DFT results

| compound | symmetry | system | functional | remark | result |
|---|---|---|---|---|---|
| Pb adatom on suspended graphene with a 5-7 tilt grain boundary (misorientation angle 21.8°) | - | - | rev-vdW-DF2 on r²SCAN+rVV10 geometries | the same calculation in r2SCAN+rVV10 missed its lab check | adsorption energy at the most stable site, relative to the isolated atom (positive = bound) 0.89 eV; relative energy of the permeation transition state (reference: isolated atom) 8.47 eV; energy change from an adatom on the pristine sheet to the most stable site -0.43 eV; energy of the penetration transition state referenced to the adatom on the pristine sheet 8.94 eV |
| one Mo atom on free-standing pristine monolayer 1H-WS2 | - | - | r²SCAN+rVV10 | this method missed its lab check; a lower state that displaces an atom of the sheet isn't counted | adsorption energy at the most stable site, relative to the isolated atom (positive = bound) 0.81 eV; relative energy of the deepest site (zero: Mo atom in its bulk) 5.18 eV |
| single-atom Co on a free-standing graphene monolayer with a C divacancy | - | - | RPBE on r²SCAN+rVV10 geometries | the same calculation in r2SCAN+rVV10 missed its lab check | adsorption energy at the most stable site, relative to the isolated atom (positive = bound) 4.45 eV; relative energy of the permeation transition state (reference: isolated atom) -4.84 eV; energy change from an adatom on the pristine sheet to the most stable site -4.31 eV; energy of the penetration transition state referenced to the adatom on the pristine sheet -4.70 eV |
| one Hf atom on free-standing monolayer 1H-WS2 with one W vacancy | - | - | HSE06+rVV10 on r²SCAN+rVV10 geometries | the same calculation in r2SCAN+rVV10 missed its lab check | adsorption energy at the most stable site, relative to the isolated atom (positive = bound) 14.81 eV; energy change from an adatom on the pristine sheet to the most stable site -12.82 eV |
| cubic Al | No. 225 | F–F complex, with each F sitting off-centre in its own Al vacancy,, 108-site supercell, 2.27 Å apart, on lattice sites 3.99 Å apart, sharing 2 host neighbours, each F beside 3 Al | r²SCAN | this method missed its lab check on indium's pairs in Cu and Ag; may include binding to the vacancy beside F; the interaction reaches far, so further shells and periodic images may matter | binding energy (positive for attraction) 0.428 eV |
| cubic Cu | No. 225 | substitutional S-S pair on Cu sites, 108-site supercell, 4.45 Å apart, on lattice sites 4.37 Å apart, sharing 2 host neighbours | PBEsol on rescaled r²SCAN geometries | the same calculation in r2SCAN missed its lab check on indium's pairs in Cu and Ag; the interaction reaches far, so further shells and periodic images may matter | binding energy (positive for attraction) -0.061 eV |
| Zn adatom on a free-standing 1H-MoSe2 monolayer with two neighbouring V_Se2 column vacancies, top and bottom Se missing in each | - | - | r²SCAN+rVV10 | this method missed its lab check | adsorption energy at the most stable site, relative to the isolated atom (positive = bound) 1.82 eV; relative energy of the permeation transition state (reference: isolated atom) -1.40 eV; relative energy of the deepest site (zero: Zn atom in its bulk) -0.13 eV; transition-state energy of through-layer migration, bulk zinc as reference 0.29 eV; energy change from an adatom on the pristine sheet to the most stable site -1.62 eV; energy of the penetration transition state referenced to the adatom on the pristine sheet -1.20 eV |
| one vanadium atom on an unsupported 1T-phase PtSe2 monolayer with one selenium vacancy on the upper side | - | - | rev-vdW-DF2 on r²SCAN+rVV10 geometries | the same calculation in r2SCAN+rVV10 missed its lab check; a lower state that displaces an atom of the sheet isn't counted | adsorption energy at the most stable site, relative to the isolated atom (positive = bound) 5.13 eV; energy change from an adatom on the pristine sheet to the most stable site -2.05 eV |